Formula & Symmetry & Case & Functional & Volume [Å³ per atom] \\
\hline
orthorhombic VTaCN & No. 25 & superlattice with 2/2 periodicity & PET-OMat-S (machine-learned potential) & 10 \\